{"formula": "a-InGaZnO4 at a low density of 5.24 g/cm³", "case": "O atom (bonded to 2 Ga and 1 Zn; to 1 In, 2 Ga and 1 Zn without the defect; 3.40 Å from the defect) at an O vacancy (charge +2; the missing O was bonded to 1 In and 2 Ga; nearest metals Ga at 1.9 Å, Ga at 2.0 Å, In at 2.6 Å, In at 3.0 Å and Zn at 3.5 Å)", "xc": "LAK on r²SCAN geometries", "remark": "such values missed their lab check; a learned potential made the glass", "¹⁷O C_Q [MHz]": 4.34}